DFT results

1. Sr-deficient perovskite SrTiO3 with 1 Sr-site vacancy and 2 Sr-site Y per 8 f.u., lowest arrangement found, stress-free, space group Pmm2, pseudocubic axes a ≤ b ≤ c: PBEsol (remark: not checked against measurements; omits the quantum motion that keeps real SrTiO3 non-polar; includes local shifts around the defects) mean Ti polar displacement ⟨ua⟩ 0.000 Å, site-averaged Ti polar displacement δb 0.000 Å, c component of the average Ti polar displacement 0.208 Å
2. anatase-phase TiO2 in which 1 Y and 1 P replace Ti atoms in a cell of 8 formula units, configuration: lowest energy found, stress: zero, space group: Cm, axes: ideal anatase with a ≤ b: LDA (remark: not checked against measurements; the anatase cell is partly reconstructed; includes local shifts around the defects) mean Ti polar displacement ⟨ua⟩ 0.000 Å, site-averaged Ti polar displacement δb 0.236 Å, c component of the average Ti polar displacement 0.083 Å, point-charge polarization with formal ionic charges 4.3 μC/cm2
3. Al/Nb-substituted SrTiO3 in the perovskite structure (1 Ti-site Al and 1 Ti-site Nb per 8 f.u.), unstressed, most stable arrangement identified, Pm space group, pseudo-cubic notation with a ≤ b ≤ c: LDA (remark: not checked against measurements; omits the quantum motion that keeps real SrTiO3 non-polar; includes local shifts around the defects) mean Ti polar displacement ⟨ua⟩ 0.018 Å, site-averaged Ti polar displacement δb 0.019 Å, c component of the average Ti polar displacement 0.000 Å
4. TiO2:Al (rutile, 2 Al_Ti + 1 V_O in 16 f.u.), lowest arrangement found, (101) film clamped to the lattice of IrO2, space group Cm, the ideal rutile cell's axes: r2SCAN+rVV10 (remark: not checked against measurements; the rutile cell can't hold a distortion that may lower it; functionals give different space groups; for one orientation of the dopants; undoped rutile TiO2 comes out much too soft; includes local shifts around the defects) mean Ti polar displacement ⟨ua⟩ 0.035 Å, site-averaged Ti polar displacement δb 0.033 Å, c component of the average Ti polar displacement 0.000 Å